Simulation summary

With PBEsol on HSE06 geometries, we obtain for a Zr atom occupying a Hf lattice site complexed with interstitial Cu in monoclinic hafnium(IV) oxide (charge +2, spin 1/2, about C1 symmetry, nucleus: Hf with 7 O at 2.04 to 2.23 Å and 1 Cu at 2.55 Å, 2.55 Å from the atom with the most spin, the lower in isotropic coupling's size of 2 such) (remark: hardly checked against measurements for such a metal; the isotropic part lacks core polarization) an A_iso(¹⁷⁷Hf) of -5.36 MHz and a ¹⁷⁷Hf anisotropic hyperfine parameter b (A∥ = a + 2b) of -0.24 MHz.
Calculations on a La atom occupying a Hf lattice site complexed with the O vacancy in HfZrO₄ (hafnium zirconate) [Pc, no. 7] (polar orthorhombic phase, Hf and Zr in alternate (001) planes, charge 0, spin 1/2, on the O site with 2 Hf and 1 Zr at a mean 2.11 Å, about C1 symmetry, nucleus: Hf with 6 O at 2.03 to 2.22 Å, 3.6 Å from the atom with the most spin) with HSE06 (remark: the isotropic part lacks core polarization) yield an A_iso(¹⁷⁷Hf) of 53.8 MHz and a ¹⁷⁷Hf anisotropic hyperfine parameter b (A∥ = a + 2b) of 8.19 MHz.